DFT results

monoclinic Ag₂SnCSiO₇ (space group P2₁/m); SevenNet-0 (machine-learned potential) (remark: without LO-TO splitting); highest phonon wavenumber at q = 0 (without LO–TO splitting) 1556 cm^-1